DFT results

ordered Mo0.5W0.5S2, ultrathin sheet, under an in-plane biaxial strain of +1.5% by PET-MAD-S 1.6+D3(BJ) (machine-learned potential) -> lowest ω_opt(Γ) (< 0 if imaginary) 136.9 1/cm
ZrHfS2Se2, ultrathin sheet, under an in-plane biaxial strain of +1% by DFT (PBEsol) -> electron affinity χ 5.28 eV
TaN (P63mc) by r2SCAN meta-GGA -> lowest ω_opt(Γ) (< 0 if imaginary) 87.06 1/cm
trigonal Sn2PbC3 (P3m1, No. 156) by DFT (PBE) -> lowest ω_opt(Γ) (< 0 if imaginary) 69.05 1/cm